First-principles data

1. CuAu-ordered Ga<sub>2</sub>AsP: AMSET without the carriers' screening of phonons (r2SCAN's bands fitted to HSE06's, with spin-orbit coupling) Seebeck coefficient with 10¹⁹ electrons per cm³ at 600 K by AMSET -347 μV/K, rate at which polar phonons scatter electrons in the pure crystal at 600 K 26.5 per ps, share of polar phonons in the pure crystal's scattering of electrons at 600 K 85 %, conductivity with 10¹⁹ electrons per cm³ at 600 K by AMSET 175 S/cm
2. zinc antimonide (ZnSb<sub>2</sub>) [Pna2<sub>1</sub>, #33]: AMSET without the carriers' screening of phonons (r2SCAN's bands fitted to HSE06's, with spin-orbit coupling) Seebeck coefficient with 10¹⁹ electrons per cm³ at 600 K by AMSET -382 μV/K, rate at which polar phonons scatter electrons in the pure crystal at 600 K 13.5 per ps
3. In4S3 [Pnnm], temperature: 600, bands: hse06, carriers: electrons, doping: 19: AMSET without the carriers' screening of phonons (r2SCAN's bands fitted to HSE06's, with spin-orbit coupling) Seebeck coefficient with 10¹⁹ electrons per cm³ at 600 K by AMSET -235 μV/K, peak power factor with electrons at 600 K by AMSET 10.1 μW/(cm K²), peak power factor with electrons at 600 K by AMSET along the best axis 10.8 μW/(cm K²), ratio of the best axis's peak power factor with electrons at 600 K by AMSET to the worst axis's at that doping 1.2, peak figure of merit with electrons at 600 K for an assumed lattice 0.29
4. tungsten rhenium telluride (WRe<sub>2</sub>Te<sub>4</sub>) [P-1, #2], temperature: 600, bands: hse06, carriers: electrons, doping: 19: AMSET without the carriers' screening of phonons (r2SCAN's bands fitted to HSE06's, with spin-orbit coupling) Seebeck coefficient with 10¹⁹ electrons per cm³ at 600 K by AMSET -461 μV/K, peak power factor with electrons at 600 K by AMSET 33.1 μW/(cm K²), peak power factor with electrons at 600 K by AMSET along the best axis 46.8 μW/(cm K²), ratio of the best axis's peak power factor with electrons at 600 K by AMSET to the worst axis's at that doping 2.9, peak figure of merit with electrons at 600 K for an assumed lattice 1.52
5. thallium gallium telluride (TlGaTe<sub>2</sub>) [I4/mcm, #140], temperature: 600, bands: hse06, carriers: electrons, doping: 19: AMSET without the carriers' screening of phonons (r2SCAN's bands fitted to HSE06's, with spin-orbit coupling) Seebeck coefficient with 10¹⁹ electrons per cm³ at 600 K by AMSET -375 μV/K, peak power factor with electrons at 600 K by AMSET 12.0 μW/(cm K²), peak power factor with electrons at 600 K by AMSET along the best axis 17.1 μW/(cm K²), ratio of the best axis's peak power factor with electrons at 600 K by AMSET to the worst axis's at that doping 1.8, peak figure of merit with electrons at 600 K for an assumed lattice 0.40
6. barium magnesium cadmium antimonide (BaMgCdSb<sub>2</sub>) [Pnma, #62], temperature: 600, bands: hse06, carriers: electrons, doping: 19: AMSET without the carriers' screening of phonons (r2SCAN's bands fitted to HSE06's, with spin-orbit coupling) Seebeck coefficient with 10¹⁹ electrons per cm³ at 600 K by AMSET -299 μV/K, peak power factor with electrons at 600 K by AMSET 9.4 μW/(cm K²), peak power factor with electrons at 600 K by AMSET along the best axis 21.0 μW/(cm K²), ratio of the best axis's peak power factor with electrons at 600 K by AMSET to the worst axis's at that doping 6.5, peak figure of merit with electrons at 600 K for an assumed lattice 0.40
7. mercury zinc selenide (HgZnSe<sub>2</sub>) [Pna2<sub>1</sub>, #33], temperature: 600, bands: hse06, carriers: electrons, doping: 19: AMSET without the carriers' screening of phonons (r2SCAN's bands fitted to HSE06's, with spin-orbit coupling) Seebeck coefficient with 10¹⁹ electrons per cm³ at 600 K by AMSET -113 μV/K, peak power factor with electrons at 600 K by AMSET 3.4 μW/(cm K²), peak power factor with electrons at 600 K by AMSET along the best axis 3.7 μW/(cm K²), ratio of the best axis's peak power factor with electrons at 600 K by AMSET to the worst axis's at that doping 1.2, peak figure of merit with electrons at 600 K for an assumed lattice 0.17
8. Ag2InAlTe4 [I-4]: AMSET without the carriers' screening of phonons (r2SCAN's bands fitted to HSE06's, with spin-orbit coupling) Seebeck coefficient with 10¹⁹ electrons per cm³ at 600 K by AMSET -148 μV/K, rate at which polar phonons scatter electrons in the pure crystal at 600 K 37.5 per ps, share of polar phonons in the pure crystal's scattering of electrons at 600 K 92 %, conductivity with 10¹⁹ electrons per cm³ at 600 K by AMSET 273 S/cm